A 2D sheet of SnS$_2$ (bilayer, parallel stacking, S over Sn) was studied in r²SCAN+D3(BJ), where its interlayer binding energy E$_b$ of the two sheets equals 0.257 J/m².